Simulation summary

At the harmonic transition-state theory on rev-vdW-DF2 level, the reaction cyclo[CH(O)CH2CH2CHCHCH2CH2CH]* + O* → cyclo[CCH(O)CH2CH2CHCHCH2CH2]* + OH* on Ir(100) (remark: this method missed its lab check on barriers) shows a log10 of the forward rate constant in s⁻¹ (200 °C, per site at unit coverages) of 6.1, a log10 of the forward rate constant in s⁻¹ (300 °C, per site at unit coverages) of 7.3, a log10 of the forward rate constant in s⁻¹ (400 °C, per site at unit coverages) of 8.2 and a log10 of the backward rate constant in s⁻¹ (300 °C, per site at unit coverages) of -1.1. According to harmonic transition-state theory on r²SCAN+rVV10//rev-vdW-DF2, (CH3)2NNH2* dissociating to CH3N(CH2)NH2* + H* on Ru(0001) at 3.1 Me-amd/nm² (1.59 nm² cell, Me-amd: N,N'-dimethylacetamidinate) (remark: the same calculation in rev-vdW-DF2 missed its lab check on clean surfaces' barriers; may be too fast, as any rise to the separated fragments isn't counted) has a log10 of the forward rate constant in s⁻¹ (200 °C) of 8.0, a log10 of the forward rate constant in s⁻¹ (300 °C) of 8.8 and a log10 of the forward rate constant in s⁻¹ (400 °C) of 9.4. According to harmonic transition-state theory on RPBE//rev-vdW-DF2, the reaction Ru(cyclo[CCHCHCHCHCH])(chd)* → Ru(chd)* + cyclo[CCHCHCHCHCH]* on Al/Ru-terminated RuAl(110) (chd: 1,3-cyclohexadiene) (remark: an adsorbate's ring lies on the surface, and has nearly left its metal) has a log10 of the forward rate constant in s⁻¹ (200 °C) of 0.2, a log10 of the forward rate constant in s⁻¹ (300 °C) of 2.4 and a log10 of the forward rate constant in s⁻¹ (400 °C) of 4.0. At the harmonic transition-state theory on r²SCAN+rVV10//rev-vdW-DF2 level, the surface reaction Al(CH3)2Cl* + ZrBr4* → Al(CH3)2BrCl* + ZrBr3* on an Al-terminated (110) slab of D0_23 ZrAl3 (remark: the same calculation in rev-vdW-DF2 missed its lab check on barriers; the saddle is only one stage's, and another may be higher; a much lower path may exist; DFT didn't follow the whole path) shows a log10 of the forward rate constant in s⁻¹ (200 °C, per site at unit coverages) of -7.4, a log10 of the forward rate constant in s⁻¹ (300 °C, per site at unit coverages) of -3.8, a log10 of the forward rate constant in s⁻¹ (400 °C, per site at unit coverages) of -1.2 and a log10 of the backward rate constant in s⁻¹ (300 °C, per site at unit coverages) of 3.6. According to harmonic transition-state theory on RPBE//rev-vdW-DF2, the reaction Ti(cyclo[CCHCHCHCH])Cl3* → TiCl3* + cyclo[CCHCHCHCH]* on Si-terminated C49-TiSi2(021) (axes a < c < b) (remark: the saddle has no imaginary mode on a rigid slab; a much lower path may exist; DFT didn't follow the whole path) has a log10 of the forward rate constant in s⁻¹ (200 °C) of -1.9, a log10 of the forward rate constant in s⁻¹ (300 °C) of 0.7 and a log10 of the forward rate constant in s⁻¹ (400 °C) of 2.5. According to harmonic transition-state theory on r²SCAN+rVV10//rev-vdW-DF2, the reaction Co(CO)3(NO)* → Co(CO)2(NO)* + CO* on Al/Co-terminated CoAl(110) precovered with 14.3 Al per nm² (0.91 nm² cell) (remark: the same calculation in rev-vdW-DF2 missed its lab check on clean surfaces' barriers; the surface itself rearranges; the layer rearranges into a lower form than its reference; an adsorbed state may be short-lived; only an estimate, as no saddle converged; the slab's lower magnetic state isn't used; may be too fast, as any rise to the separated fragments isn't counted) has a log10 of the forward rate constant in s⁻¹ (200 °C) of 6.5, a log10 of the forward rate constant in s⁻¹ (300 °C) of 7.6 and a log10 of the forward rate constant in s⁻¹ (400 °C) of 8.4. According to harmonic transition-state theory on rev-vdW-DF2, the surface reaction CH2CCH2_ads → CH2CCH_ads + H_ads on single-crystal Co(0001) (remark: this method missed its lab check on barriers; the program warned about an electronic state; the saddle is mainly another motion than the bond's breaking) has a log10 of the forward rate constant in s⁻¹ (200 °C) of 10.8, a log10 of the forward rate constant in s⁻¹ (300 °C) of 11.2 and a log10 of the forward rate constant in s⁻¹ (400 °C) of 11.4. According to harmonic transition-state theory on optB88-vdW//rev-vdW-DF2, CH3N(CH)CHC(CH2)O* → CH3NCHC(CH2)O* + CH* on the Ni/Si-terminated NiSi(010) surface (b < a < c) (remark: the same calculation in rev-vdW-DF2 missed its lab check on barriers) has a log10 of the forward rate constant in s⁻¹ (200 °C) of 1.2, a log10 of the forward rate constant in s⁻¹ (300 °C) of 3.2, a log10 of the forward rate constant in s⁻¹ (400 °C) of 4.6 and a log10 of the backward rate constant in s⁻¹ (300 °C, per site at unit coverages) of -3.6. At the harmonic transition-state theory on r²SCAN+rVV10//rev-vdW-DF2 level, the surface reaction CHOH(a) → HCO(a) + H(a) on the Si termination of HfSi(210) (unit cell axes b < c < a) (remark: the same calculation in rev-vdW-DF2 missed its lab check on barriers) shows a log10 of the forward rate constant in s⁻¹ (200 °C) of 5.7, a log10 of the forward rate constant in s⁻¹ (300 °C) of 7.0, a log10 of the forward rate constant in s⁻¹ (400 °C) of 7.9 and a log10 of the backward rate constant in s⁻¹ (300 °C, per site at unit coverages) of 1.8. At the harmonic transition-state theory on RPBE//rev-vdW-DF2 level, the reaction AlH(CH3)2* → AlH(CH3)* + CH3* on Al/Sc-terminated Al3Sc(111) precovered with 2.5 (MeCp) per nm² (2.03 nm² cell) (remark: the surface itself rearranges; the layer rearranges into a higher form than its reference, and a lower one may exist; may include a further rebuilding of the surface) shows a log10 of the forward rate constant in s⁻¹ (200 °C) of 6.9, a log10 of the forward rate constant in s⁻¹ (300 °C) of 7.9 and a log10 of the forward rate constant in s⁻¹ (400 °C) of 8.6. At the harmonic transition-state theory on RPBE//rev-vdW-DF2 level, the reaction CH3OH* → CH3O* + H* on Rh(211) precovered with 1.7 (MeCp) per nm² (1.78 nm² cell) (remark: the layer has a lower arrangement that the search missed) shows a log10 of the forward rate constant in s⁻¹ (200 °C) of 7.2, a log10 of the forward rate constant in s⁻¹ (300 °C) of 8.2, a log10 of the forward rate constant in s⁻¹ (400 °C) of 8.9 and a log10 of the backward rate constant in s⁻¹ (300 °C, per site at unit coverages) of 3.8. According to harmonic transition-state theory on r²SCAN+rVV10//rev-vdW-DF2, the reaction Ni(PF3)4* → Ni(PF3)3* + PF3* on Al/Ni-terminated NiAl(110) precovered with 2.4 CH3 per nm² (1.64 nm² cell) (remark: the same calculation in rev-vdW-DF2 missed its lab check on clean surfaces' barriers; may be too fast, as any rise to the separated fragments isn't counted) has a log10 of the forward rate constant in s⁻¹ (200 °C) of -2.0, a log10 of the forward rate constant in s⁻¹ (300 °C) of 0.7, a log10 of the forward rate constant in s⁻¹ (400 °C) of 2.6 and a log10 of the reaction probability per collision from the gas (300 °C, if the layer doesn't block it) of -11.1. At the harmonic transition-state theory on optB88-vdW//rev-vdW-DF2 level, the reaction Mo(CH2CHCH2)Cp(CO)2* + H* → Mo(CH2CHCH2)(CO)2* + CpH* on Mo(110) precovered with 11.4 H per nm² (1.75 nm² cell) (remark: the same calculation in rev-vdW-DF2 missed its lab check on clean surfaces' barriers; an adsorbed state may be short-lived; the barrier may be too high, as the path starts above the reactants' lowest state; only an estimate, as no saddle converged; may be too fast, as any rise to the separated fragments isn't counted) shows a log10 of the forward rate constant in s⁻¹ (200 °C, per site at unit coverages) of -15.3, a log10 of the forward rate constant in s⁻¹ (300 °C, per site at unit coverages) of -10.0 and a log10 of the forward rate constant in s⁻¹ (400 °C, per site at unit coverages) of -6.3. At the harmonic transition-state theory on RPBE//rev-vdW-DF2 level, the reaction Al(N(CH3)2)I* → AlI* + N(CH3)2* on Al/Cu-terminated θ-CuAl2(101) shows a log10 of the forward rate constant in s⁻¹ (200 °C) of 8.1, a log10 of the forward rate constant in s⁻¹ (300 °C) of 9.0, a log10 of the forward rate constant in s⁻¹ (400 °C) of 9.6 and a log10 of the backward rate constant in s⁻¹ (300 °C, per site at unit coverages) of 8.9. According to harmonic transition-state theory on rev-vdW-DF2, the reaction MoCl5* + SiCl3* → MoCl4* + SiCl4* on tetragonal MoSi2(110) with a mixed Mo/Si termination (remark: this method missed its lab check on barriers) has a log10 of the forward rate constant in s⁻¹ (200 °C, per site at unit coverages) of 4.6, a log10 of the forward rate constant in s⁻¹ (300 °C, per site at unit coverages) of 6.1, a log10 of the forward rate constant in s⁻¹ (400 °C, per site at unit coverages) of 7.1 and a log10 of the backward rate constant in s⁻¹ (300 °C, per site at unit coverages) of 5.1. According to harmonic transition-state theory on RPBE//rev-vdW-DF2, the reaction Hf(CH3)2(Cp)* → Hf(CH3)2* + (Cp)* on Hf/N-terminated HfN(100) (remark: a much lower path may exist; no saddle, and the path may rise further) has a log10 of the forward rate constant in s⁻¹ (200 °C) of -7.4, a log10 of the forward rate constant in s⁻¹ (300 °C) of -3.7, a log10 of the forward rate constant in s⁻¹ (400 °C) of -1.1 and a log10 of the backward rate constant in s⁻¹ (300 °C, per site at unit coverages) of 1.2. At the harmonic transition-state theory on r²SCAN+rVV10//rev-vdW-DF2 level, the reaction Co(iPr-amd)2* → Co(CH3CH(CH2)NC(CH3)NCH(CH3)CH3)(iPr-amd)* + H* on Co/Si-terminated CoSi(100) precovered with 14.1 Si per nm² (1.56 nm² cell, iPr-amd: N,N'-diisopropylacetamidinate) (remark: the same calculation in rev-vdW-DF2 missed its lab check on clean surfaces' barriers; the surface itself rearranges; DFT didn't follow the whole path; the slab's lower magnetic state isn't used; may be too fast, as any rise to the separated fragments isn't counted; may be bound too weakly, as this method favours another spin) shows a log10 of the forward rate constant in s⁻¹ (200 °C) of -9.6, a log10 of the forward rate constant in s⁻¹ (300 °C) of -5.7, a log10 of the forward rate constant in s⁻¹ (400 °C) of -2.9 and a log10 of the reaction probability per collision from the gas (300 °C) of -11.9. At the harmonic transition-state theory on RPBE//rev-vdW-DF2 level, the reaction Si2H6* → 2 SiH3* on Si-terminated Mo3Si(110) precovered with 3.7 PF3 per nm² (1.35 nm² cell) (remark: the layer rearranges into a higher form than its reference, and a lower one may exist; the saddle is mainly another motion than the bond's breaking; the reactant is unbound in this method, so this means little) shows a log10 of the forward rate constant in s⁻¹ (200 °C) of 9.4, a log10 of the forward rate constant in s⁻¹ (300 °C) of 9.9 and a log10 of the forward rate constant in s⁻¹ (400 °C) of 10.2. At the harmonic transition-state theory on optB88-vdW//rev-vdW-DF2 level, the surface reaction CHCH2NH2_ads → CCH2NH2_ads + H_ads on CoSi2(110), Co/Si termination (remark: the same calculation in rev-vdW-DF2 missed its lab check on barriers; a much lower path may exist) shows a log10 of the forward rate constant in s⁻¹ (200 °C) of -0.8, a log10 of the forward rate constant in s⁻¹ (300 °C) of 1.7, a log10 of the forward rate constant in s⁻¹ (400 °C) of 3.6 and a log10 of the backward rate constant in s⁻¹ (300 °C, per site at unit coverages) of 7.5. According to harmonic transition-state theory on optB88-vdW//rev-vdW-DF2, the surface reaction H2O2_ads → OOH_ads + H_ads on single-crystal Pt(111) (remark: the same calculation in rev-vdW-DF2 missed its lab check on barriers) has a log10 of the forward rate constant in s⁻¹ (200 °C) of 7.2, a log10 of the forward rate constant in s⁻¹ (300 °C) of 8.0, a log10 of the forward rate constant in s⁻¹ (400 °C) of 8.6, a log10 of the backward rate constant in s⁻¹ (300 °C, per site at unit coverages) of 9.7 and a log10 of the reaction probability per collision from the gas (300 °C) of -3.2. According to harmonic transition-state theory on r²SCAN+rVV10//rev-vdW-DF2, the reaction Cu(CH3NC(CH3)NCH2)* → Cu* + CH3NC(CH3)NCH2* on Cu(111) (remark: the same calculation in rev-vdW-DF2 missed its lab check on barriers) has a log10 of the forward rate constant in s⁻¹ (200 °C) of 8.8, a log10 of the forward rate constant in s⁻¹ (300 °C) of 9.4, a log10 of the forward rate constant in s⁻¹ (400 °C) of 9.8 and a log10 of the backward rate constant in s⁻¹ (300 °C, per site at unit coverages) of 10.6. According to harmonic transition-state theory on rev-vdW-DF2, the reaction AlCpI2* → AlCpI* + I* on Al/Cu-terminated η2-CuAl(001) (axes b < c < a) (remark: this method missed its lab check on barriers; an adsorbate's ring lies on the surface, and has nearly left its metal; the barrier may be too low, as DFT didn't follow the whole path) has a log10 of the forward rate constant in s⁻¹ (200 °C) of 10.0, a log10 of the forward rate constant in s⁻¹ (300 °C) of 10.8 and a log10 of the forward rate constant in s⁻¹ (400 °C) of 11.4. At the harmonic transition-state theory on RPBE//rev-vdW-DF2 level, the reaction Ni(CH3CH(CH2)CH3)Cl* → NiCl* + CH3CH(CH2)CH3* on Al-terminated Ni2Al3(10-11) shows a log10 of the forward rate constant in s⁻¹ (200 °C) of 10.8, a log10 of the forward rate constant in s⁻¹ (300 °C) of 11.1, a log10 of the forward rate constant in s⁻¹ (400 °C) of 11.4 and a log10 of the backward rate constant in s⁻¹ (300 °C, per site at unit coverages) of 7.5. According to harmonic transition-state theory on optB88-vdW//rev-vdW-DF2, the reaction HI* → H* + I* on Si-terminated NiSi2(111) precovered with 6.9 I per nm² (1.15 nm² cell) (remark: the same calculation in rev-vdW-DF2 missed its lab check on clean surfaces' barriers; an adsorbed state may be short-lived) has a log10 of the forward rate constant in s⁻¹ (200 °C) of 7.2, a log10 of the forward rate constant in s⁻¹ (300 °C) of 8.1 and a log10 of the forward rate constant in s⁻¹ (400 °C) of 8.7.